According to DFT-PBE, a neutral vacant Si site (next to 3 Mo, 2 Si and 4 Ti) in MoTiSi2 (Pmn2_1, No. 31) (32-atom cell, from the pure elements) has a formation energy of 2.13 eV. At the revPBE level, the (11-20) face of InScNBi (P3m1, No. 156) (5.3 Å film) (remark: doubtful: the cells may differ in a second way, such as a distortion that only some of them made, so their differences needn't come from the stated change) shows a work function of 3.21 eV. According to DFT-PBEsol, Al2NP (R3m, No. 160) has a calculated gap between filled and empty levels of 0.000 eV and a calculated widest gap near the Fermi level of 0.286 eV. At the DFT-PBE level, the (11-20) face of In2CS (P3m1, No. 156) (3.8 Å film) shows an ionization potential of 5.03 eV. According to DFT-PBE, the (11-20) face of Cd4As2S (P3m1, No. 156) (8.9 Å film) has an electron affinity of 4.08 eV. At the DFT-PBE level, the (110) surface of PdNiGaAl (P4mm) (8.3 Å film) (remark: doubtful: it includes the strain energy of another functional's geometry) shows a surface energy of 1.16 J/m². According to WC, the (001) face of NiCoSi4 (C2/m, No. 12) (19.2 Å film) (remark: doubtful: it includes the strain energy of another functional's geometry) has a surface energy of 2.05 J/m². According to DFT-PBEsol, Al2Nb3Ti3C4 (P3m1, No. 156) has a lattice constant a of 3.076 Å and a lattice constant c of 18.65 Å. According to rev-vdW-DF2, ordered Hf0.5Ti0.5NCl (P2_1/m, No. 11) has a calculated smallest direct gap of 1.154 eV. According to DFT-PBE, SrAgN (P4_2/mmc, No. 131) has a calculated gap between filled and empty levels of 0.000 eV. At the DFT (r2SCAN) level, the (11-20) surface of La2ScAlO6 (R-3) (8.3 Å film) (remark: doubtful: it includes the strain energy of another functional's geometry) shows a surface energy of 1.26 J/m². According to DFT-PBE, W3Ge2Si4 (Fmm2) has a lattice constant a of 4.625 Å, a lattice constant b of 13.88 Å, a lattice constant c of 8.009 Å, a density of 10.46 g/cm³, a mean distance to the nearest neighbour of 2.624 Å and a shortest distance between two atoms of 2.611 Å. According to PET-MAD-S 1.6 (machine-learned potential), GaBAsSb (R3m, No. 160) has a shear modulus (Hill average) of 58.25 GPa, a Young's modulus (Hill average) of 140.9 GPa, an elastic constant C11 of 164.6 GPa, an elastic constant C12 of 39.61 GPa, an elastic constant C13 of 32.24 GPa and an elastic constant C33 of 191.5 GPa. At the DFT (r2SCAN) level, Ag-site In in Al2CuAg (P-6m2, No. 187) (11.1% In) shows a density of states within about 0.4 eV of the Fermi level of 0.302 states/eV per atom. At the DFT-PBEsol level, the (100) face of AgLi2F6 (P4_2/mnm, No. 136) (7.1 Å film) shows a surface energy of 0.35 J/m². At the DFT-PBEsol level, a neutral Sb self-interstitial in Zr4GeSb7 (Pm, No. 6) (24-atom cell, from the pure elements) shows a formation energy of 5.10 eV.